Relaxed structures from a DFT study of H2O2 adsorbed on Ir(111) precovered with 2.9 PF3 per nm²

They can include metastable forms and reference structures, such as a clean host or a free molecule. Learned potentials proposed many of the starting structures, and made any amorphous part.

A slab (F9H2Ir96O2P3), relaxed in rev-vdW-DF2 with the first 64 atoms held:
112
Lattice="10.9144 0 0 -5.4572 9.4522 0 0 0 27.5" pbc="T T F"
Ir 1.364 0.788 6
Ir 4.093 0.788 6
Ir 6.822 0.788 6
Ir 9.55 0.788 6
Ir 0 3.151 6
Ir 2.729 3.151 6
Ir 5.457 3.151 6
Ir 8.186 3.151 6
Ir -1.364 5.514 6
Ir 1.364 5.514 6
Ir 4.093 5.514 6
Ir 6.822 5.514 6
Ir -2.729 7.877 6
Ir 0 7.877 6
Ir 2.729 7.877 6
Ir 5.457 7.877 6
Ir 0 0 8.228
Ir 2.729 0 8.228
Ir 5.457 0 8.228
Ir 8.186 0 8.228
Ir -1.364 2.363 8.228
Ir 1.364 2.363 8.228
Ir 4.093 2.363 8.228
Ir 6.822 2.363 8.228
Ir -2.729 4.726 8.228
Ir 0 4.726 8.228
Ir 2.729 4.726 8.228
Ir 5.457 4.726 8.228
Ir -4.093 7.089 8.228
Ir -1.364 7.089 8.228
Ir 1.364 7.089 8.228
Ir 4.093 7.089 8.228
Ir 0 1.575 10.456
Ir 2.729 1.575 10.456
Ir 5.457 1.575 10.456
Ir 8.186 1.575 10.456
Ir -1.364 3.938 10.456
Ir 1.364 3.938 10.456
Ir 4.093 3.938 10.456
Ir 6.822 3.938 10.456
Ir -2.729 6.301 10.456
Ir 0 6.301 10.456
Ir 2.729 6.301 10.456
Ir 5.457 6.301 10.456
Ir -4.093 8.665 10.456
Ir -1.364 8.665 10.456
Ir 1.364 8.665 10.456
Ir 4.093 8.665 10.456
Ir 1.364 0.788 12.684
Ir 4.093 0.788 12.684
Ir 6.822 0.788 12.684
Ir 9.55 0.788 12.684
Ir 0 3.151 12.684
Ir 2.729 3.151 12.684
Ir 5.457 3.151 12.684
Ir 8.186 3.151 12.684
Ir -1.364 5.514 12.684
Ir 1.364 5.514 12.684
Ir 4.093 5.514 12.684
Ir 6.822 5.514 12.684
Ir -2.729 7.877 12.684
Ir 0 7.877 12.684
Ir 2.729 7.877 12.684
Ir 5.457 7.877 12.684
Ir 5.46 0.01 14.915
Ir -1.362 2.365 14.914
Ir 1.378 2.36 14.897
Ir 4.104 2.351 14.915
Ir 6.814 2.351 14.91
Ir 0.004 4.723 14.905
Ir 2.735 4.736 14.909
Ir 5.458 4.727 14.885
Ir 8.188 4.72 14.906
Ir -4.095 7.101 14.908
Ir -1.358 7.096 14.894
Ir 1.379 7.084 14.902
Ir 4.09 7.081 14.911
Ir -5.445 9.434 14.901
Ir -2.733 9.445 14.909
Ir 2.735 9.447 14.885
Ir 0.009 1.579 17.07
Ir 2.72 1.584 17.07
Ir 8.213 1.557 17.069
Ir -1.353 3.935 17.122
Ir 1.374 3.921 17.068
Ir 4.114 3.932 17.067
Ir 6.824 3.95 17.066
Ir -2.707 6.287 17.069
Ir -0.006 6.305 17.062
Ir 5.477 6.275 17.063
Ir -1.343 8.641 17.064
Ir 1.388 8.656 17.065
Ir 4.09 8.676 17.067
Ir 5.476 1.57 17.301
Ir 2.741 6.293 17.3
Ir -4.08 8.657 17.299
H -0.22 2.568 19.405
O -1.476 4.028 19.36
P 5.528 1.578 19.451
P 2.703 6.297 19.456
P -4.054 8.608 19.452
H 8.564 3.614 19.553
O -0.561 3.156 20.134
F 5.831 0.248 20.23
F 6.589 2.494 20.195
F 3.544 5.226 20.239
F 1.338 6.105 20.205
F 6.293 7.349 20.205
F 3.201 7.576 20.225
F -2.68 8.711 20.211
F 0.628 0.259 20.266
F 4.264 2.031 20.265

A slab (F9H2Ir96O2P3), relaxed in rev-vdW-DF2 with the first 64 atoms held:
112
Lattice="10.9144 0 0 -5.4572 9.4522 0 0 0 27.5" pbc="T T F"
Ir 1.364 0.788 6
Ir 4.093 0.788 6
Ir 6.822 0.788 6
Ir 9.55 0.788 6
Ir 0 3.151 6
Ir 2.729 3.151 6
Ir 5.457 3.151 6
Ir 8.186 3.151 6
Ir -1.364 5.514 6
Ir 1.364 5.514 6
Ir 4.093 5.514 6
Ir 6.822 5.514 6
Ir -2.729 7.877 6
Ir 0 7.877 6
Ir 2.729 7.877 6
Ir 5.457 7.877 6
Ir 0 0 8.228
Ir 2.729 0 8.228
Ir 5.457 0 8.228
Ir 8.186 0 8.228
Ir -1.364 2.363 8.228
Ir 1.364 2.363 8.228
Ir 4.093 2.363 8.228
Ir 6.822 2.363 8.228
Ir -2.729 4.726 8.228
Ir 0 4.726 8.228
Ir 2.729 4.726 8.228
Ir 5.457 4.726 8.228
Ir -4.093 7.089 8.228
Ir -1.364 7.089 8.228
Ir 1.364 7.089 8.228
Ir 4.093 7.089 8.228
Ir 0 1.575 10.456
Ir 2.729 1.575 10.456
Ir 5.457 1.575 10.456
Ir 8.186 1.575 10.456
Ir -1.364 3.938 10.456
Ir 1.364 3.938 10.456
Ir 4.093 3.938 10.456
Ir 6.822 3.938 10.456
Ir -2.729 6.301 10.456
Ir 0 6.301 10.456
Ir 2.729 6.301 10.456
Ir 5.457 6.301 10.456
Ir -4.093 8.665 10.456
Ir -1.364 8.665 10.456
Ir 1.364 8.665 10.456
Ir 4.093 8.665 10.456
Ir 1.364 0.788 12.684
Ir 4.093 0.788 12.684
Ir 6.822 0.788 12.684
Ir 9.55 0.788 12.684
Ir 0 3.151 12.684
Ir 2.729 3.151 12.684
Ir 5.457 3.151 12.684
Ir 8.186 3.151 12.684
Ir -1.364 5.514 12.684
Ir 1.364 5.514 12.684
Ir 4.093 5.514 12.684
Ir 6.822 5.514 12.684
Ir -2.729 7.877 12.684
Ir 0 7.877 12.684
Ir 2.729 7.877 12.684
Ir 5.457 7.877 12.684
Ir 2.735 0.01 14.913
Ir -1.361 2.363 14.909
Ir 1.377 2.353 14.909
Ir 4.089 2.352 14.912
Ir 6.819 2.359 14.894
Ir -2.727 4.725 14.904
Ir 0.002 4.721 14.91
Ir 2.739 4.725 14.889
Ir 5.459 4.734 14.905
Ir -1.362 7.094 14.894
Ir 1.374 7.101 14.906
Ir 4.105 7.083 14.911
Ir 6.813 7.085 14.904
Ir -5.453 9.445 14.89
Ir 0.011 9.446 14.909
Ir 2.723 9.435 14.905
Ir -0.003 1.558 17.072
Ir 5.487 1.586 17.069
Ir 8.2 1.579 17.065
Ir -1.35 3.939 17.128
Ir 4.099 3.934 17.064
Ir 6.831 3.912 17.068
Ir 1.38 3.951 17.062
Ir -2.702 6.307 17.064
Ir 0.007 6.291 17.063
Ir 2.733 6.272 17.066
Ir -1.365 8.637 17.067
Ir -4.091 8.659 17.063
Ir 4.116 8.677 17.07
Ir 2.735 1.571 17.298
Ir 5.47 6.293 17.311
Ir 1.373 8.659 17.305
H 8.967 2.252 19.392
O -1.34 4.08 19.364
P 2.733 1.6 19.455
P 5.522 6.241 19.459
P 1.364 8.607 19.457
H -2.146 4.615 19.563
O -1.617 2.84 20.126
F 2.239 0.331 20.239
F 4.092 1.817 20.218
F 1.881 2.679 20.209
F 4.522 5.316 20.241
F 6.848 5.771 20.195
F 2.135 7.458 20.206
F -0.004 8.482 20.223
F 7.411 0.37 20.266
F 5.295 7.561 20.278

A slab (F9H2Ir96O2P3), relaxed in rev-vdW-DF2 with the first 64 atoms held:
112
Lattice="10.9144 0 0 -5.4572 9.4522 0 0 0 27.5" pbc="T T F"
Ir 1.364 0.788 6
Ir 4.093 0.788 6
Ir 6.822 0.788 6
Ir 9.55 0.788 6
Ir 0 3.151 6
Ir 2.729 3.151 6
Ir 5.457 3.151 6
Ir 8.186 3.151 6
Ir -1.364 5.514 6
Ir 1.364 5.514 6
Ir 4.093 5.514 6
Ir 6.822 5.514 6
Ir -2.729 7.877 6
Ir 0 7.877 6
Ir 2.729 7.877 6
Ir 5.457 7.877 6
Ir 0 0 8.228
Ir 2.729 0 8.228
Ir 5.457 0 8.228
Ir 8.186 0 8.228
Ir -1.364 2.363 8.228
Ir 1.364 2.363 8.228
Ir 4.093 2.363 8.228
Ir 6.822 2.363 8.228
Ir -2.729 4.726 8.228
Ir 0 4.726 8.228
Ir 2.729 4.726 8.228
Ir 5.457 4.726 8.228
Ir -4.093 7.089 8.228
Ir -1.364 7.089 8.228
Ir 1.364 7.089 8.228
Ir 4.093 7.089 8.228
Ir 0 1.575 10.456
Ir 2.729 1.575 10.456
Ir 5.457 1.575 10.456
Ir 8.186 1.575 10.456
Ir -1.364 3.938 10.456
Ir 1.364 3.938 10.456
Ir 4.093 3.938 10.456
Ir 6.822 3.938 10.456
Ir -2.729 6.301 10.456
Ir 0 6.301 10.456
Ir 2.729 6.301 10.456
Ir 5.457 6.301 10.456
Ir -4.093 8.665 10.456
Ir -1.364 8.665 10.456
Ir 1.364 8.665 10.456
Ir 4.093 8.665 10.456
Ir 1.364 0.788 12.684
Ir 4.093 0.788 12.684
Ir 6.822 0.788 12.684
Ir 9.55 0.788 12.684
Ir 0 3.151 12.684
Ir 2.729 3.151 12.684
Ir 5.457 3.151 12.684
Ir 8.186 3.151 12.684
Ir -1.364 5.514 12.684
Ir 1.364 5.514 12.684
Ir 4.093 5.514 12.684
Ir 6.822 5.514 12.684
Ir -2.729 7.877 12.684
Ir 0 7.877 12.684
Ir 2.729 7.877 12.684
Ir 5.457 7.877 12.684
Ir 2.736 0.009 14.912
Ir -1.361 2.361 14.909
Ir 1.379 2.354 14.911
Ir 4.089 2.353 14.912
Ir 6.819 2.36 14.893
Ir -2.727 4.725 14.903
Ir 0.001 4.719 14.913
Ir 2.738 4.725 14.89
Ir 5.458 4.736 14.904
Ir -1.361 7.093 14.894
Ir 1.375 7.101 14.908
Ir 4.104 7.083 14.911
Ir 6.814 7.085 14.904
Ir -5.452 9.444 14.889
Ir 0.011 9.447 14.908
Ir 2.724 9.437 14.904
Ir -0.003 1.559 17.069
Ir 5.484 1.589 17.066
Ir 8.197 1.576 17.069
Ir -1.354 3.936 17.13
Ir 1.381 3.949 17.069
Ir 4.1 3.94 17.063
Ir 6.83 3.912 17.063
Ir -2.702 6.306 17.068
Ir 0.006 6.287 17.06
Ir 2.73 6.275 17.07
Ir -1.359 8.634 17.067
Ir -4.086 8.663 17.063
Ir 4.12 8.675 17.067
Ir 2.738 1.572 17.298
Ir 5.472 6.296 17.311
Ir 1.373 8.659 17.302
H 9.177 2.156 19.334
O -1.394 4.048 19.373
P 2.753 1.558 19.455
P 5.543 6.28 19.459
P 1.383 8.663 19.455
H -2.247 4.512 19.552
O 9.306 2.777 20.106
F 3.143 0.233 20.208
F 6.228 0.436 20.228
F 1.433 1.876 20.238
F 3.712 2.539 20.221
F 6.643 5.403 20.194
F 0.646 7.517 20.236
F 5.802 7.618 20.24
F 2.759 8.599 20.218
F 4.303 5.777 20.279

A slab (F9H2Ir96O2P3), relaxed in rev-vdW-DF2 with the first 64 atoms held:
112
Lattice="10.9144 0 0 -5.4572 9.4522 0 0 0 27.5" pbc="T T F"
Ir 1.364 0.788 6
Ir 4.093 0.788 6
Ir 6.822 0.788 6
Ir 9.55 0.788 6
Ir 0 3.151 6
Ir 2.729 3.151 6
Ir 5.457 3.151 6
Ir 8.186 3.151 6
Ir -1.364 5.514 6
Ir 1.364 5.514 6
Ir 4.093 5.514 6
Ir 6.822 5.514 6
Ir -2.729 7.877 6
Ir 0 7.877 6
Ir 2.729 7.877 6
Ir 5.457 7.877 6
Ir 0 0 8.228
Ir 2.729 0 8.228
Ir 5.457 0 8.228
Ir 8.186 0 8.228
Ir -1.364 2.363 8.228
Ir 1.364 2.363 8.228
Ir 4.093 2.363 8.228
Ir 6.822 2.363 8.228
Ir -2.729 4.726 8.228
Ir 0 4.726 8.228
Ir 2.729 4.726 8.228
Ir 5.457 4.726 8.228
Ir -4.093 7.089 8.228
Ir -1.364 7.089 8.228
Ir 1.364 7.089 8.228
Ir 4.093 7.089 8.228
Ir 0 1.575 10.456
Ir 2.729 1.575 10.456
Ir 5.457 1.575 10.456
Ir 8.186 1.575 10.456
Ir -1.364 3.938 10.456
Ir 1.364 3.938 10.456
Ir 4.093 3.938 10.456
Ir 6.822 3.938 10.456
Ir -2.729 6.301 10.456
Ir 0 6.301 10.456
Ir 2.729 6.301 10.456
Ir 5.457 6.301 10.456
Ir -4.093 8.665 10.456
Ir -1.364 8.665 10.456
Ir 1.364 8.665 10.456
Ir 4.093 8.665 10.456
Ir 1.364 0.788 12.684
Ir 4.093 0.788 12.684
Ir 6.822 0.788 12.684
Ir 9.55 0.788 12.684
Ir 0 3.151 12.684
Ir 2.729 3.151 12.684
Ir 5.457 3.151 12.684
Ir 8.186 3.151 12.684
Ir -1.364 5.514 12.684
Ir 1.364 5.514 12.684
Ir 4.093 5.514 12.684
Ir 6.822 5.514 12.684
Ir -2.729 7.877 12.684
Ir 0 7.877 12.684
Ir 2.729 7.877 12.684
Ir 5.457 7.877 12.684
Ir 2.736 0.011 14.916
Ir -1.359 2.361 14.906
Ir 1.378 2.357 14.908
Ir 4.088 2.353 14.913
Ir 6.819 2.358 14.896
Ir -2.724 4.724 14.907
Ir 0.002 4.722 14.91
Ir 2.737 4.726 14.886
Ir 5.458 4.735 14.904
Ir -1.362 7.094 14.898
Ir 1.376 7.104 14.903
Ir 4.104 7.082 14.909
Ir 6.816 7.083 14.908
Ir -5.45 9.443 14.886
Ir 0.009 9.445 14.908
Ir 2.724 9.437 14.906
Ir -0.006 1.555 17.065
Ir 5.481 1.589 17.066
Ir 8.198 1.576 17.063
Ir -1.359 3.931 17.13
Ir 4.098 3.941 17.063
Ir 6.831 3.913 17.063
Ir 1.38 3.953 17.069
Ir -2.703 6.304 17.072
Ir 0.004 6.288 17.065
Ir 2.728 6.276 17.067
Ir -1.36 8.635 17.072
Ir -4.088 8.663 17.064
Ir 4.121 8.675 17.066
Ir 2.734 1.574 17.302
Ir 5.469 6.294 17.305
Ir 1.375 8.66 17.302
O -1.367 3.785 19.365
H -0.802 5.626 19.398
P 2.698 1.621 19.452
P 5.487 6.252 19.46
P 1.403 8.701 19.455
H -0.553 3.264 19.563
O -1.113 5.027 20.132
F 6.066 0.372 20.218
F 1.381 2.105 20.195
F 3.712 2.534 20.231
F 6.311 5.143 20.203
F 4.128 6.072 20.231
F 6.024 7.502 20.247
F 2.774 8.859 20.208
F 2.913 0.297 20.268
F 0.854 7.466 20.263

A slab (F9Ir96P3), relaxed in rev-vdW-DF2 with the first 64 atoms held:
108
Lattice="10.9144 0 0 -5.4572 9.4522 0 0 0 27.5" pbc="T T F"
Ir 1.364 0.788 6
Ir 4.093 0.788 6
Ir 6.822 0.788 6
Ir 9.55 0.788 6
Ir 0 3.151 6
Ir 2.729 3.151 6
Ir 5.457 3.151 6
Ir 8.186 3.151 6
Ir -1.364 5.514 6
Ir 1.364 5.514 6
Ir 4.093 5.514 6
Ir 6.822 5.514 6
Ir -2.729 7.877 6
Ir 0 7.877 6
Ir 2.729 7.877 6
Ir 5.457 7.877 6
Ir 0 0 8.228
Ir 2.729 0 8.228
Ir 5.457 0 8.228
Ir 8.186 0 8.228
Ir -1.364 2.363 8.228
Ir 1.364 2.363 8.228
Ir 4.093 2.363 8.228
Ir 6.822 2.363 8.228
Ir -2.729 4.726 8.228
Ir 0 4.726 8.228
Ir 2.729 4.726 8.228
Ir 5.457 4.726 8.228
Ir -4.093 7.089 8.228
Ir -1.364 7.089 8.228
Ir 1.364 7.089 8.228
Ir 4.093 7.089 8.228
Ir 0 1.575 10.456
Ir 2.729 1.575 10.456
Ir 5.457 1.575 10.456
Ir 8.186 1.575 10.456
Ir -1.364 3.938 10.456
Ir 1.364 3.938 10.456
Ir 4.093 3.938 10.456
Ir 6.822 3.938 10.456
Ir -2.729 6.301 10.456
Ir 0 6.301 10.456
Ir 2.729 6.301 10.456
Ir 5.457 6.301 10.456
Ir -4.093 8.665 10.456
Ir -1.364 8.665 10.456
Ir 1.364 8.665 10.456
Ir 4.093 8.665 10.456
Ir 1.364 0.788 12.684
Ir 4.093 0.788 12.684
Ir 6.822 0.788 12.684
Ir 9.55 0.788 12.684
Ir 0 3.151 12.684
Ir 2.729 3.151 12.684
Ir 5.457 3.151 12.684
Ir 8.186 3.151 12.684
Ir -1.364 5.514 12.684
Ir 1.364 5.514 12.684
Ir 4.093 5.514 12.684
Ir 6.822 5.514 12.684
Ir -2.729 7.877 12.684
Ir 0 7.877 12.684
Ir 2.729 7.877 12.684
Ir 5.457 7.877 12.684
Ir 2.735 0.008 14.915
Ir -1.359 2.355 14.896
Ir 1.381 2.353 14.908
Ir 4.089 2.353 14.915
Ir 6.817 2.358 14.898
Ir 0.01 4.726 14.895
Ir 2.74 4.724 14.893
Ir 5.459 4.735 14.911
Ir 8.182 4.728 14.887
Ir -1.362 7.096 14.898
Ir 1.374 7.102 14.911
Ir 4.102 7.084 14.908
Ir 6.814 7.084 14.91
Ir -5.451 9.444 14.893
Ir 0.01 9.446 14.909
Ir 2.722 9.437 14.912
Ir -0.012 1.571 17.072
Ir 5.487 1.588 17.07
Ir 8.208 1.589 17.065
Ir -1.357 3.935 17.079
Ir 4.098 3.934 17.067
Ir 6.851 3.918 17.072
Ir 1.361 3.952 17.067
Ir -2.695 6.287 17.068
Ir 0 6.279 17.069
Ir 2.733 6.271 17.068
Ir -1.365 8.635 17.069
Ir -4.091 8.66 17.066
Ir 4.117 8.677 17.07
Ir 2.735 1.571 17.297
Ir 5.471 6.293 17.309
Ir 1.372 8.659 17.299
P 2.73 1.586 19.454
P 5.493 6.291 19.464
P 1.368 8.633 19.455
F 2.323 0.282 20.229
F 7.503 0.358 20.242
F 4.066 1.895 20.222
F 1.801 2.598 20.214
F 4.55 5.302 20.239
F 6.83 5.962 20.219
F 2.054 7.435 20.21
F 5.122 7.608 20.236
F -0.004 8.612 20.223
